| Compound | Symmetry | System | Functional | Remark | Result |
|---|---|---|---|---|---|
| distorted cubic TaN(100) without adsorbates | - | surface N atom (bonded to 5 Ta, and to Hf of the adsorbate; 0.5 Å below the adsorbate-free surface's top heavy atom) beside intact adsorbed HfI4, coverage 0.65 per nm² | PBEsol ΔSCF on r2SCAN+rVV10 geometries | its lab check passed, but had no case like this; the thin slab distorts; the surface is metastable, as it has a lower form; the slab is probably too thin, so it may be 0.4 eV off | N 1s binding energy (referenced to the Fermi level, calibrated to one measured line) 398.45 eV; N 1s binding energy shift relative to the substrate peak -0.19 eV |
| interstitial F in the subsurface of ferromagnetic Co(0001) | - | 2.1 F atoms/nm², most stable site 2.15 to 4.3 Å deep | rev-vdW-DF2 | this method missed its lab check on pure metals | E<sub>abs</sub> of F (gas ref. HF − 0.5 H<sub>2</sub>, exothermic negative) 4.03 eV; energy referenced to fluorine adsorbed on the surface 4.65 eV |
| wurtzite GaN | P6<sub>3</sub>mc | Pb<sub>Ga</sub>, charge 0, spin 1/2, about C3v symmetry, nucleus: Ga with 4 N at 1.95 to 1.96 Å, 2.92 Å from the atom with the most spin | HSE | - | C<sub>Q</sub>(⁶⁹Ga) 5.21 MHz; asymmetry parameter η 0.00; ∫(ρ↑ − ρ↓) dV over the atom's Voronoi cell 0.002 electrons; d-orbital spin population in the atom's PAW sphere 0.001 electrons |
| the gas-phase ligand exchange MoF6 + Ga(CH3)3 → Mo(CH3)F5 + Ga(CH3)2F | - | - | transition-state theory with Eckart tunneling on PBE0-D3(BJ)//ωB97X-D3(BJ) (ωB97X-V for some structures) | not checked against measurements | log₁₀[k<sub>∞</sub>(100 °C)/(cm³ molec⁻¹ s⁻¹)] -20.2; log₁₀[k<sub>∞</sub>(200 °C)/(cm³ molec⁻¹ s⁻¹)] -19.1; log₁₀[k<sub>∞</sub>(300 °C)/(cm³ molec⁻¹ s⁻¹)] -18.3; log₁₀[k<sub>∞</sub>(400 °C)/(cm³ molec⁻¹ s⁻¹)] -17.8 |
| scission of the Si–Si bond in the Si native oxide model cluster SiH(OSiH<sub>3</sub>)(SiH<sub>3</sub>)-SiH<sub>3</sub> by aqueous HF<sub>2</sub>⁻ | - | 3 further explicit waters, etchant at 1 mol/L, associative path | ωB97M-V/C-PCM//B3LYP-D4 | this method missed its lab check | effective activation Gibbs energy at 25 °C (maximum rise above the lowest preceding minimum, reactants included) 69.3 kJ mol⁻¹; log₁₀(k<sub>TST</sub>/s⁻¹) per bond (25 °C, [etchant] = 1 M) 0.7 |
| V_N near the interface of coherently strained Al<sub>0.5</sub>Ga<sub>0.5</sub>N on GaN(0001) | - | 6.0 Å into the Al0.5Ga0.5N from interface 1, the Ga face, (0001), of GaN against Al0.5Ga0.5N, at a site bonded to 2 Al + 2 Ga | TASK | one site in one model; a metastable level in HSE06; the same calculation in HSE06 missed its lab check | thermodynamic charge-state transition energy (+3/+2) from the valence band top of GaN 0.35 eV; thermodynamic charge-state transition energy (+2/+1) from the valence band top of GaN 0.06 eV |
| hydroxylated (001) face of anatase-phase TiO<sub>2</sub> bearing 4.7 terminal OH groups per square nanometer | - | C atom (bonded to 3 H and Al; one of 3 alike) of intact adsorbed AlMe3, coverage 0.78 per nm² | PBEsol ΔSCF on r2SCAN+rVV10 geometries | not checked against measurements; the real surface's full reconstruction is left out; at best metastable, as a reacted form is lower | ΔBE(C 1s) vs. C bonded to 3 H and Al in AlMe3(g) -1.40 eV |
| InGaZnO<sub>4</sub> glass | - | reaction Ga-O + NH3 → Ga-NH2 + H-O of one molecule with one Ga-O bond, at one 1.85 Å bond picked for a low product, with the attacked Ga bonded to 5 O, and the leaving O to 1 Ga and 2 In at angles of 97° and 150° to the bond | transition-state theory on r2SCAN+rVV10 | not checked against measurements; a learned potential made the glass; other bonds change too; may be several orders of magnitude too high; the search is unsure in glasses with a metal; the attacked bond doesn't fully break; includes a lasting rearrangement of the glass; no tunnelling or back reaction | log₁₀ k<sub>eff</sub> (effective rate per bond in s⁻¹, equilibrium with 1 bar gas, 25 °C) -15.8 |
| cleavage of SiHCl<sub>3</sub>* into SiHCl<sub>2</sub>* + Cl* on a tetragonal MoSi<sub>2</sub>(112) slab terminated by Si and pre-covered by 8.1 CO per nm² | - | 1.24 nm² cell | optB88-vdW//rev-vdW-DF2 | the same calculation in rev-vdW-DF2 missed its lab check on clean surfaces' barriers; the layer has a lower arrangement that the search missed; the barrier may be too high, as the path starts above the reactants' lowest state; the surface itself rearranges; counts from the reactant's rearranged layer; the top may be too high, as its layer is in a higher form than the reactant's; may include a further rebuilding of the surface; a lower path, on which other bonds change too, may exist | transition-state energy relative to the gas-phase reactant 0.98 eV |
| aluminum nitride AlN | F-43m | cleavage along the (100) plane, cut between atomic planes 1.09 Å apart, with N outermost on one side and Al on the other | r²SCAN | not checked against measurements | maximum traction under rigid separation 91.8 GPa; displacement jump at peak traction 0.66 angstrom |
| CH<sub>3</sub>Br(a) → CH<sub>3</sub>(a) + Br(a) on the W(110) facet | - | - | optB88-vdW//rev-vdW-DF2 | not checked against measurements | reaction energy E<sub>rxn</sub>, non-interacting separate adsorbates -2.27 eV |
| Pd | Fm-3m | one iodine atom captured by a single vacancy | RPBE on rescaled r2SCAN geometries | not checked against measurements; run without spin, though r2SCAN would give the crystal moments; the small cell strains the interstitial, raising its energy | log10 of the vacancy-to-host-atom ratio at which half of the iodine is trapped at 100 °C -58.7; log10 of the vacancy-to-host-atom ratio at which half of the iodine is trapped at 400 °C -32.6; log10 of the vacancy-to-host-atom ratio at which half of the iodine is trapped at 800 °C -20.4 |